Simulation summary

DFT (r2SCAN) run on amorphous InGaZnO4 with a low mass density of 4.75 g cm⁻³, O atom (neighbours Ga at 1.90 Å (which has 4 O), In at 2.10 Å (4 O), In at 2.11 Å (4 O); 2.5 Å from the defect) at an O vacancy holding one H (charge +1; as H on metal; the missing O was bonded to 2 In and 1 Ga; nearest metals Ga at 1.9 Å, In at 2.1 Å, In at 2.5 Å, Ga at 3.3 Å and In at 3.7 Å) (remark: not checked against measurements; a learned potential made the glass; without the cell's charged background, about 0.2 eV higher per unit of positive charge; with the core hole its sign may differ) finished: initial-state ΔBE(O 1s) vs. the O mean in the defect-free film = 0.76 eV, initial-state contribution to the O 1s binding energy shift, referenced to the same atom with no defect present = 0.69 eV